Task: estimate the DFT-LDA result for trigonal AgCuF6 (space group P312).
Answer: calculated band gap 0.00 eV

Q: What does GW (G0W0 from r²SCAN) give for orthorhombic Ba2HgAs2 (space group Cmc2_1) (-1.6% (001) biaxial strain)?
A: The calculated band gap is 0.55 eV.

Q: What does GGA-PBEsol give for tetragonal YAg5Al2 (space group I4/mmm)?
A: The volume is 17.7 Å³/atom.

Q: What does r²SCAN give for tetragonal Ti2CrIr2NiGa2 (space group P-4m2) (remark: doubtful)?
A: The formation energy is -0.66 eV/atom.

Q: What does rMS-RPBEl give for trigonal SnMo3S6Te2 (space group P3m1) (remark: doubtful: it includes the strain energy of another functional's geometry)?
A: The formation energy is -0.36 eV/atom.

Task: estimate the PET-MAD-S 1.6 (machine-learned potential) result for Fr3KBrCl3 (space group Amm2).
Answer: formation energy -2.08 eV/atom

Task: estimate the HSE result for cubic double perovskite Sr2AlNbO6 (-1.5% (001) biaxial strain).
Answer: calculated smallest direct gap 4.559 eV, energy relative to the unstrained cell 5.991 meV/atom and mean in-plane stress, positive in tension -5.620 GPa

Task: estimate the OFR2 result for cubic SiTe2 (space group Pa-3) (-1.6% strain applied along the [111] axis).
Answer: volume 25.4 Å³/atom